First-principles data

Crystal, Symmetry, System, Functional, Remark, Result
orthorhombic Ba₂ZnAsSb, Cmc2₁, -, PET-OMat-S (machine-learned potential), -, mean atomic volume 34.4 Å³/atom
(010)-oriented monoclinic SnGeBi₂Se₅ surface, Cm, 11.6 Å film, HSE, -, ionization energy 5.02 eV
Mg2Zr3O8, C2/m, "V substituting for Zr (site 2 of 2), 1 in 6", HSE, doubtful, theoretical width of the largest electronic gap close to EF 2.943 eV
monoclinic CuInGa₃, P2₁/m, -, r²SCAN, -, formation enthalpy 0.02 eV atom⁻¹
tetragonal Y₅Ag₂In, I4/mcm, "Va_In⁰ defect, 32-atom cell", r²SCAN, -, average outward relaxation of the first-neighbor shell around the defect 0.071 Å; maximum host-atom displacement Δr_max 0.146 Å
hexagonal ordered W₀.₂₅Mo₀.₇₅Ru, P-6m2, -, r²SCAN, -, DOS within ~0.2 eV of EF 0.837 states/eV per atom
hexagonal LaAuSi, P-6m2, -, GGA-PBEsol, -, elastic modulus C13 67.89 GPa; elastic modulus C33 103.8 GPa; elastic modulus C44 43.87 GPa; ν (Hill average) 0.309; longitudinal wave speed cL in a polycrystal 4.141 km/s; shear sound speed (polycrystalline) 2.177 km/s
Hf4BiAsP2, P-6m2, "(11-20) surface, 3.7 Å film", r²SCAN, -, theoretical band gap 0.00 eV
Y2PdGa, Fm-3m, "neutral Pd vacancy, 32-atom cell", r2SCAN+SOC, -, DOS within ~0.4 eV of EF 0.579 states/eV per atom
(100)-oriented β-silver aluminium oxide surface, -, 5.3 Å film, HISS+SOC, doubtful: it includes the strain energy of another functional's geometry, surface energy γ 0.66 J m-2
orthorhombic Sc₃Cu, Immm, -, PET-OMAD-S (machine-learned potential), -, mean atomic volume 19.9 Å³/atom
orthorhombic Sr₂MgBiP, Cmc2₁, -, PET-OMat-S (machine-learned potential), -, incompressibility 35 GPa
tetragonal BaIn₄Ga₃, P4/mmm, "Ga_In⁰ defect, 32-atom cell, from the pure elements", GGA-PBEsol, -, formation energy -0.01 eV
monoclinic MgAlGaSe₂Te₂, C2, -, r²SCAN, doubtful, electron band mass 0.39 m_e
(001)-oriented tetragonal Ba₂NiO₄ surface, I4/mmm, 19.3 Å film, r2SCAN+rVV10, -, electron work function 3.19 eV
orthorhombic Sc₂InGaN₄, Pmmm, -, HISS, -, theoretical width of the largest electronic gap close to EF 1.904 eV; theoretical E_LUMO − E_HOMO 1.904 eV